NH3-aided breaking of the Si-Si bond by H2O under aqueous conditions in silicon modeled as the cluster SiH2(SiH3)-SiH3, 3 further explicit waters, etchant at 1 mol/L, associative path / ωB97M-V/SMD//B3LYP-D4 (remark: this method missed its lab check) / free energy of the product complex with respect to the isolated reactants at 25 °C: -39.9 kJ/mol
Si–O bond cleavage in Si(OSiH3)F2-OSiH3 (a cluster model of SiO2) by HF2⁻ in aqueous solution, 3 further explicit waters, etchant at 1 mol/L, associative path / ωB97M-V/SMD//B3LYP-D4 (remark: this method missed its lab check) / free energy of the product complex with respect to the isolated reactants at 25 °C: -15.5 kJ/mol
reaction SiH2(OH)-Si(OH)3 + OH⁻ (Si-Si cleavage, aqueous, Si cluster model), 3 further explicit waters, etchant at 1 mol/L, associative path / ωB97M-V/SMD//B3LYP-D4 (remark: this method missed its lab check) / free energy of the product complex with respect to the isolated reactants at 25 °C: -147.4 kJ/mol
reaction SiH2(OH)-Si(SiH3)3 + HF2⁻ (Si-Si cleavage, aqueous, Si cluster model), 3 further explicit waters, etchant at 1 mol/L, associative path / ωB97M-V/C-PCM//B3LYP-D4 (remark: this method missed its lab check) / free energy of the product complex with respect to the isolated reactants at 25 °C: -95.0 kJ/mol
the aqueous cleavage of the Si-N bond of Si(NH2)2F-NHSiH3 (a cluster model of silicon nitride) by OH⁻, 2 further explicit waters, etchant at 1 mol/L, associative path / PBE0-D3(BJ)/SMD//B3LYP-D4 (remark: this method missed its lab check) / free energy of the product complex with respect to the isolated reactants at 25 °C: -33.6 kJ/mol
H3PO4-assisted hydrolysis of the Si–N bond in the silicon oxynitride cluster model Si(OSiH3)3-NHSiH3 in aqueous solution, 3 further explicit waters, etchant at 1 mol/L, associative path / ωB97M-V/SMD//B3LYP-D4 (remark: this method missed its lab check) / free energy of the product complex with respect to the isolated reactants at 25 °C: -17.7 kJ/mol
the aqueous cleavage of the Si-N bond of Si(NH2)2(OH)-N(SiH3)2 (a cluster model of silicon nitride) by H3PO4, 3 further explicit waters, etchant at 1 mol/L, associative path / ωB97M-V/C-PCM//B3LYP-D4 (remark: this method missed its lab check) / free energy of the product complex with respect to the isolated reactants at 25 °C: -20.1 kJ/mol
the aqueous cleavage of the Hf-O bond of Hf(OH)3-OHf(OH)3 (a cluster model of HfO2) by H2PO4⁻, 3 further explicit waters, etchant at 1 mol/L, a path on which the metal first binds the new group / ωB97M-V/C-PCM//B3LYP-D4 (remark: this method missed its lab check; includes the metal's uptake of water; the metal may hold too few waters; forms with a further bridge, which can be much lower, were left out) / free energy of the product complex with respect to the isolated reactants at 25 °C: -80.0 kJ/mol
aqueous cleavage of the In-O bond of In(OH)2(H2O)-OGa(OH)2(H2O) (a cluster model of an oxide of In, Ga, Zn or Sn, such as IGZO or ITO) by HF2⁻, 3 further explicit waters, etchant at 1 mol/L, a path on which the metal first binds the new group / PBE0-D3(BJ)/SMD//B3LYP-D4 (remark: this method missed its lab check; includes the metal's uptake of water; the metal may hold too few waters; forms with a further bridge, which can be much lower, were left out) / free energy of the product complex with respect to the isolated reactants at 25 °C: -38.0 kJ/mol
wet-chemical scission of the organosilicate low-k model compound Si(CH3)(OH)2–OSiH3 at its Si–O bond by HF combined with HCl in aqueous medium, 3 further explicit waters, etchant at 1 mol/L, its parts already together, associative path / ωB97M-V/C-PCM//B3LYP-D4 (remark: this method missed its lab check) / free energy of the product complex with respect to the isolated reactants at 25 °C: 0.9 kJ/mol
H3PO4-promoted Si–N hydrolysis of the silicon nitride model cluster Si(NHSiH3)3-NH2 in water, 3 further explicit waters, etchant at 1 mol/L, associative path / r²SCAN-D4/SMD//B3LYP-D4 (remark: this method missed its lab check) / free energy of the product complex with respect to the isolated reactants at 25 °C: -72.6 kJ/mol
Ge–O bond cleavage in Ge(OH)3-OGeH3 (a cluster model of GeO2) by HF2⁻ in aqueous solution, 3 further explicit waters, etchant at 1 mol/L, associative path / r²SCAN-D4/SMD//B3LYP-D4 (remark: this method missed its lab check) / free energy of the product complex with respect to the isolated reactants at 25 °C: -15.7 kJ/mol
breaking of the silicon-silicon bond in Si(SiH3)2(OH)-SiH3 (a molecular model of silicon) by HF under aqueous conditions, 4 further explicit waters, etchant at 1 mol/L, associative path / ωB97M-V/SMD//B3LYP-D4 (remark: this method missed its lab check) / free energy of the product complex with respect to the isolated reactants at 25 °C: -82.7 kJ/mol
aqueous cleavage of the Si-Si bond of SiH3-SiH3 (a cluster model of silicon) by F⁻, 3 further explicit waters, etchant at 1 mol/L, associative path / ωB97M-V/SMD//B3LYP-D4 (remark: this method missed its lab check) / free energy of the product complex with respect to the isolated reactants at 25 °C: -42.0 kJ/mol
the aqueous cleavage of the Ti-N bond of Ti(OH)3-NH2 (a cluster model of the oxidised surface of a nitride of Ti) by H3PO4, 3 further explicit waters, etchant at 1 mol/L, a path on which the metal first binds the new group / LC-ωPBE-D3(BJ)/SMD//B3LYP-D4 (remark: this method missed its lab check; includes the metal's uptake of water; the metal may hold too few waters) / free energy of the product complex with respect to the isolated reactants at 25 °C: -53.9 kJ/mol
Si–Ge bond cleavage in SiH(SiH3)2-GeH3 (a cluster model of SiGe) by OH⁻ in aqueous solution, 3 further explicit waters, etchant at 1 mol/L, associative path / ωB97M-V/SMD//B3LYP-D4 (remark: this method missed its lab check) / free energy of the product complex with respect to the isolated reactants at 25 °C: -49.7 kJ/mol
the aqueous cleavage of the Si-Si bond of SiH(SiH3)2-SiH3 (a cluster model of silicon) by water (helped by NH3), 3 further explicit waters, etchant at 1 mol/L, associative path / LC-ωPBE-D3(BJ)/SMD//B3LYP-D4 (remark: this method missed its lab check) / free energy of the product complex with respect to the isolated reactants at 25 °C: -21.7 kJ/mol
Si-N bond-breaking step in wet etching of hydrogen-rich nitride or polysilazane by aqueous OH⁻ (cluster model SiH(NH2)2-NHSiH3), 3 further explicit waters, etchant at 1 mol/L, associative path / r²SCAN-D4/SMD//B3LYP-D4 (remark: this method missed its lab check) / free energy of the product complex with respect to the isolated reactants at 25 °C: -32.6 kJ/mol
Si–N bond cleavage in Si(CH3)2(NH2)-NHSiH3 (a cluster model of SiCN) by H3PO4 in aqueous solution, 3 further explicit waters, etchant at 1 mol/L, associative path / LC-ωPBE-D3(BJ)/SMD//B3LYP-D4 (remark: this method missed its lab check) / free energy of the product complex with respect to the isolated reactants at 25 °C: -49.0 kJ/mol
In–O bond cleavage in In(OH)2(H2O)-OIn(OH)2(H2O) (a cluster model of In2O3) by HF2⁻ in aqueous solution, 3 further explicit waters, etchant at 1 mol/L, a path on which the metal first binds the new group / r²SCAN-D4/SMD//B3LYP-D4 (remark: this method missed its lab check; includes the metal's uptake of water; the metal may hold too few waters; forms with a further bridge, which can be much lower, were left out) / free energy of the product complex with respect to the isolated reactants at 25 °C: -64.9 kJ/mol
Si–Sn bond cleavage in SiH3-SnH3 (a cluster model of SiGeSn) by HF2⁻ in aqueous solution, 3 further explicit waters, etchant at 1 mol/L, associative path / ωB97M-V/SMD//B3LYP-D4 (remark: this method missed its lab check) / free energy of the product complex with respect to the isolated reactants at 25 °C: -57.9 kJ/mol
aqueous cleavage of the Si-O bond of Si(OPO(OH)2)(OSiH3)2-OSiH3 (a cluster model of SiO2) by HF, 3 further explicit waters, etchant at 1 mol/L, associative path / ωB97M-V/C-PCM//B3LYP-D4 (remark: this method missed its lab check) / free energy of the product complex with respect to the isolated reactants at 25 °C: -10.1 kJ/mol
H3O⁺-assisted cleavage of the Si–N bond of Si(NHSiH3)2(OH)-NHSiH3 (a Si3N4 model cluster) by HF in water, 3 further explicit waters, etchant at 1 mol/L, its parts already together, associative path / PBE0-D3(BJ)/SMD//B3LYP-D4 (remark: this method missed its lab check) / free energy of the product complex with respect to the isolated reactants at 25 °C: -56.4 kJ/mol
aqueous-phase Si–O bond scission in the SiO2 model cluster Si(OSiH3)2F-OSiH3 by H2O with the assistance of F⁻, 3 further explicit waters, etchant at 1 mol/L, associative path / PBE0-D3(BJ)/SMD//B3LYP-D4 (remark: this method missed its lab check) / free energy of the product complex with respect to the isolated reactants at 25 °C: 23.9 kJ/mol